WRu2 (P-1, #2) by MACE-MPA-0 (machine-learned potential) (remark: doubtful; without LO-TO splitting) -> highest Γ-point phonon frequency 188 cm^-1